Simulation summary

Task: estimate the GGA-PBEsol result for WRu3 (space group I4/mmm).
Answer: lowest ω_opt(Γ) (< 0 if imaginary) 116.5 cm-1

Q: What does GGA-PBEsol give for Y5Bi4Te (space group I4/m)?
A: The lowest ω_opt(Γ) (< 0 if imaginary) is 46.72 cm-1.

Q: What does GGA-PBEsol give for Ba2Zr3O8 (space group C2/m)?
A: The lowest ω_opt(Γ) (< 0 if imaginary) is 94.40 cm-1.

Task: estimate the GGA-PBEsol result for Mo2CSi (space group P-6m2).
Answer: lowest ω_opt(Γ) (< 0 if imaginary) 191.0 cm-1

Q: What does MACE-MPA-0 (machine-learned potential) give for Sr2Pd2Ga (space group C2/c)?
A: The lowest ω_opt(Γ) (< 0 if imaginary) is 62.46 cm-1.

Q: What does GGA-PBEsol give for Hf3Co2Au3 (space group P-62m)?
A: The lowest ω_opt(Γ) (< 0 if imaginary) is 74.78 cm-1.

Q: What does GGA-PBEsol give for CoNi4 (space group R-3m)?
A: The lowest ω_opt(Γ) (< 0 if imaginary) is 93.51 cm-1.

Task: estimate the GGA-PBEsol result for Cu6Zn (space group R-3).
Answer: lowest ω_opt(Γ) (< 0 if imaginary) 140.5 cm-1